Simulation summary

[MS-PBEl] Pb2Ge3C (Imm2): cell volume per atom = 24.0 Å³/atom